Simulation summary

Q: What does DFT (LDA) give for a tetragonal AlI4Na(100) slab in I-4, tetragonal (film 7.1 angstroms in thickness)?
A: The conduction band minimum below the vacuum level is 2.76 eV.

Task: estimate the PBEsol+U result for the (010) surface of NiV2O6 in Amm2 (5.3 Å film).
Answer: conduction band minimum below the vacuum level 5.51 eV

Q: What does DFT-r2SCAN give for an orthorhombic CuS3ScSn(110) slab in Cmc2_1, orthorhombic (film 3.6 angstroms in thickness)?
A: The conduction band minimum below the vacuum level is 3.38 eV.

Task: estimate the PBEsol+D3(BJ) result for the (10-10) surface of Rb2Sb2Al2O7 in P-3m1 (14.8 Å film).
Answer: conduction band minimum below the vacuum level 3.66 eV

Task: estimate the HISS result for an orthorhombic KNaPdSe2(110) slab in Cmc2_1, orthorhombic (film 3.6 angstroms in thickness).
Answer: conduction band minimum below the vacuum level 2.25 eV

Task: estimate the HISS result for a rhombohedral Cd3Mg2Se3Te2(11-20) slab in R3m, rhombohedral (film 8.8 angstroms in thickness).
Answer: conduction band minimum below the vacuum level 3.65 eV

Task: estimate the DFT-PBEsol result for a hexagonal BMg3N3(0001) slab in P6_3/m, hexagonal (film 4.5 angstroms in thickness).
Answer: conduction band minimum below the vacuum level 2.98 eV

Task: estimate the DFT-HSE06 result for a monoclinic Cl3I2In5(100) slab in C2/m, monoclinic (film 6.3 angstroms in thickness).
Answer: conduction band minimum below the vacuum level 2.65 eV

Task: estimate the SCAN+rVV10 result for a monoclinic Cu2O4SiZn(010) slab in C2/m, monoclinic (film 7.0 angstroms in thickness).
Answer: conduction band minimum below the vacuum level 3.77 eV

Q: What does HSE06+D3(BJ) give for a two-dimensional crystal of orthorhombic As2Ge in Pbam, orthorhombic (1-layer-thick film)?
A: The conduction band minimum below the vacuum level is 3.71 eV.

Task: estimate the HISS+SOC result for a monoclinic AuCl4K5(010) slab in C2/m, monoclinic (film 8.9 angstroms in thickness).
Answer: conduction band minimum below the vacuum level 1.32 eV

Q: What does DFT-PBEsol give for a (100) film of YAl3O6 (about 10 Å thick (on the ordered crystal's own axes), with In for the outermost Al) (remark: doubtful: the cells may differ in a second way, such as a distortion that only some of them made, so their differences needn't come from the stated change)?
A: The conduction band minimum below the vacuum level is 3.26 eV.

Q: What does DFT-PBEsol give for a monoclinic Ge2Lu2O7(110) slab in C2/m, monoclinic (film 10.7 angstroms in thickness)?
A: The conduction band minimum below the vacuum level is 3.35 eV.

Q: What does DFT-PBEsol give for a rhombohedral F6TaTl(11-20) slab in R-3m, rhombohedral (film 11.6 angstroms in thickness)?
A: The conduction band minimum below the vacuum level is 3.65 eV.

Task: estimate the DFT-HSE06 result for a trigonal F6Rb2Rh(11-20) slab in P-3m1, trigonal (film 11.8 angstroms in thickness).
Answer: conduction band minimum below the vacuum level 6.29 eV

Task: estimate the DFT-PBEsol result for a monoclinic AuSbSnTe3(010) slab in P2_1/m, monoclinic (film 4.3 angstroms in thickness).
Answer: conduction band minimum below the vacuum level 4.11 eV

Q: What does DFT-HSE06 give for a monoclinic CuScSrTe3(010) slab in P2_1/m, monoclinic (film 8.4 angstroms in thickness)?
A: The conduction band minimum below the vacuum level is 3.24 eV.

Q: What does HSE06+D3 give for a two-dimensional crystal of monoclinic S3Se3TiZr2 in Cm, monoclinic (1-layer-thick film)?
A: The conduction band minimum below the vacuum level is 5.21 eV.

Task: estimate the DFT (LDA) result for a monoclinic F8NiY2(110) slab in C2/m, monoclinic (film 16.5 angstroms in thickness).
Answer: conduction band minimum below the vacuum level 4.85 eV

Q: What does DFT-r2SCAN give for a monoclinic HgPb2S3(100) slab in C2/m, monoclinic (film 12.0 angstroms in thickness)?
A: The conduction band minimum below the vacuum level is 3.35 eV.

Q: What does DFT-HSE06 give for a film, in (11-20) orientation, of Cd2HgMgTe4 (thickness ≈ 9 Å, Se substituted for the outermost Te)?
A: The conduction band minimum below the vacuum level is 4.06 eV.

Q: What does DFT-PBEsol give for a rhombohedral O3ScY(10-11) slab in R-3, rhombohedral (film 4.5 angstroms in thickness)?
A: The conduction band minimum below the vacuum level is 1.31 eV.

Task: estimate the r2SCAN+rVV10 result for a two-dimensional crystal of S2Zr.
Answer: conduction band minimum below the vacuum level 5.27 eV

Q: What does mBEEF give for a tetragonal B5N4P(100) slab in I-4, tetragonal (film 9.0 angstroms in thickness)?
A: The conduction band minimum below the vacuum level is 3.68 eV.